Computed values

compound, symmetry, method, result
tetragonal yttrium nickel copper silicide (Y2Ni3CuSi4), "P-4m2, #115", DFT-r2SCAN, interband imaginary permittivity ε″ at 3 eV 11; interband imaginary permittivity ε″ at 5 eV 8.9
tetragonal strontium europium tin fluoride (Sr2Eu2SnF10), "I4/mmm, #139", DFT-r2SCAN, plasma energy 0.72 eV; Fermi velocity vF (rms) 1.18 ×10⁵ m/s; ρ0 × λ 252 ×10⁻¹⁶ Ω m²; minimum plasma frequency 0.10 eV; largest principal plasma frequency 0.88 eV; ρλ along the most favorable axis 169 ×10⁻¹⁶ Ω m²
hexagonal NdAgPb intermetallic, "P63mc, #186", DFT-r2SCAN, elastic modulus c11 124 GPa; elastic modulus c12 60.8 GPa; elastic modulus c13 37.2 GPa; elastic modulus c33 97.9 GPa; elastic modulus c44 44.9 GPa
Zn2VN3, Cmc21, DFT-r2SCAN, energy offset between the first and second valence bands 0.58 eV
monoclinic KTlGeS3, "C2/m, #12", r2SCAN+rVV10 shifted to the HSE06 gap, "refractive index nb at 589 nm 2.40; index of refraction at 589 nm along a principal axis tilted 23° from a 2.43; n (λ = 589 nm, E at 56° to c) 2.59"
monoclinic barium sulfide (Ba6S5), "C2/m, #12", DFT-HSE06, calculated electronic band gap 0.0 eV
Mg2Al2Te5, P-3m1, r2SCAN+rVV10, energy offset between the first and second valence bands 0.00 eV
tetragonal thallium silver palladium fluoride (TlAgPdF6), "P42nm, #102", DFT-r2SCAN, ΔE_hull 63 meV atom⁻¹; E_coh 3.16 eV per atom; volumetric mass density 5.74 g/cm3; energy of formation including the spin-orbit interaction -1.553 eV per atom
orthorhombic ytterbium manganese germanide (YbMnGe), "Pnma, #62", DFT-r2SCAN, 5d orbital population per Yb atom (occupied states) 1.9; EF-referenced center of mass of the occupied Yb 5d partial DOS -3.61 eV; 4f orbital population per Yb atom (occupied states) 13.7; EF-referenced center of mass of the occupied Yb 4f partial DOS -0.30 eV; 3d orbital population per Mn atom (occupied states) 5.5; EF-referenced center of mass of the occupied Mn 3d partial DOS -3.44 eV
orthorhombic lanthanum lead antimonide (La2PbSb), "Cmcm, #63", r2SCAN+rVV10, La 5d contribution to N(EF) in states per eV per La atom 0.70; La 4f contribution to N(EF) in states per eV per La atom 0.045; Pb 6s contribution to N(EF) in states per eV per Pb atom 0.005; Pb 6p contribution to N(EF) in states per eV per Pb atom 0.49; Sb 5s contribution to N(EF) in states per eV per Sb atom 0.001; Sb 5p contribution to N(EF) in states per eV per Sb atom 0.054
K3PmTb2Te6, C2/m, r2SCAN+rVV10, effective mass of electrons 0.48 m0
Fe3RuRh12, P4/mmm, DFT-r2SCAN, 3d orbital population per Fe atom (occupied states) 6.4; EF-referenced center of mass of the occupied Fe 3d partial DOS -3.67 eV; 4d orbital population per Ru atom (occupied states) 7.1; EF-referenced center of mass of the occupied Ru 4d partial DOS -3.14 eV; 4d orbital population per Rh atom (occupied states) 8.2; EF-referenced center of mass of the occupied Rh 4d partial DOS -2.97 eV